Within DFT (r2SCAN), PtNiCu3 (space group R3m) is found to have a density of states within about 0.2 eV of the Fermi energy of 0.630 states/eV per atom, a spin polarization around the Fermi energy of -50.55 % and a max. atomic spin moment m$_s$ of 0.764 Bohr magnetons.
Within DFT (PBEsol), ordered Sn$_{0.5}$Ge$_{0.25}$Si$_{0.25}$O$_2$ (space group Cmmm) (+2.4% [001] uniaxial strain) (remark: without LO-TO splitting) is found to have a maximum zone-center phonon frequency (no LO-TO splitting) of 796 1/cm.
Within DFT (LDA), AlBP2 (space group Cm) is found to have a formation energy from the elements of -0.1 eV atom⁻¹.
Within DFT (PBEsol), GaAs (space group P63/mmc) (at 12 GPa) is found to have a change in cell volume of -11.00 %.